the gas-phase reaction AsH2(iPr) → AsH2 + iPr was studied in ωB97M(2)//PBE0-D3(BJ), where its BDE_298 equals 252.9 kJ/mol.
Within PBE0-D3(BJ), the gas-phase reaction GaMe(NMe2)2 → GaMe(NMe2) + NMe2 (remark: not checked against measurements) is found to have a BDE_298 of 297.1 kJ/mol and an entropy of reaction, ΔS_rxn (T = 298 K, P = 1 bar) of 184 J/(mol K).
Within ωB97M-V//PBE0-D3(BJ), the gas-phase reaction Sb(OMe)3 → Sb(OMe)2 + OMe (remark: not checked against measurements) is found to have a BDE_298 of 313.2 kJ/mol, a reaction Gibbs energy, Δ_rG, at T = 298 K and p = 1 bar of 262 kJ/mol, a reaction Gibbs energy, Δ_rG, at T = 500 K and p = 1 bar of 227 kJ/mol and a reaction Gibbs energy, Δ_rG, at T = 700 K and p = 1 bar of 192 kJ/mol.
the gas-phase reaction GeI3 → GeI2 + I was studied in ωB97M(2)//PBE0-D3(BJ), where its BDE_298 equals 99.6 kJ/mol.
the gas-phase reaction Rh(acac)(C4H6) → Rh(C4H6) + acac (C4H6: butadiene, acac: acetylacetonato) was studied in PBE0-D3(BJ) (remark: not checked against measurements), where its BDE_298 equals 418.9 kJ/mol and its entropy of reaction, ΔS_rxn (T = 298 K, P = 1 bar) equals 223 J/(mol K).
Within r2SCAN-D4//PBE0-D3(BJ), the gas-phase reaction VMeCl3 → VCl3 + Me is found to have a BDE_298 of 187.4 kJ/mol.
the gas-phase reaction Cu(dmp) → Cu + dmp (dmp: 3-dimethylaminopropyl) was studied in ωB97M-V//PBE0-D3(BJ) (remark: not checked against measurements), where its BDE_298 equals 247.4 kJ/mol, its reaction Gibbs energy, Δ_rG, at T = 298 K and p = 1 bar equals 204 kJ/mol, its reaction Gibbs energy, Δ_rG, at T = 500 K and p = 1 bar equals 174 kJ/mol and its reaction Gibbs energy, Δ_rG, at T = 700 K and p = 1 bar equals 144 kJ/mol.
the gas-phase reaction GeCl3(NiPr2) → GeCl3 + NiPr2 was studied in PBE0-D3(BJ) (remark: not checked against measurements), where its BDE_298 equals 279.1 kJ/mol and its entropy of reaction, ΔS_rxn (T = 298 K, P = 1 bar) equals 200 J/(mol K).
the gas-phase reaction Bi(NEt2)3 → Bi(NEt2)2 + NEt2 was studied in r2SCAN-D4//PBE0-D3(BJ) (remark: not checked against measurements), where its BDE_298 equals 163.3 kJ/mol.
the gas-phase reaction ZrMe(NMe2)3 → Zr(NMe2)3 + Me was studied in r2SCAN-D4//PBE0-D3(BJ) (remark: not checked against measurements), where its BDE_298 equals 284.3 kJ/mol.
the gas-phase reaction TeMe(OH) → TeMe + OH was studied in ωB97M(2)//PBE0-D3(BJ) (remark: not checked against measurements; spin-orbit coupling is treated only roughly), where its BDE_298 equals 264.8 kJ/mol.
Within ωB97M(2)//PBE0-D3(BJ), the gas-phase reaction Mn(CF3)(CO)5 → Mn(CF3)(CO)4 + CO (remark: this method missed its lab check) is found to have a BDE_298 of 172.0 kJ/mol.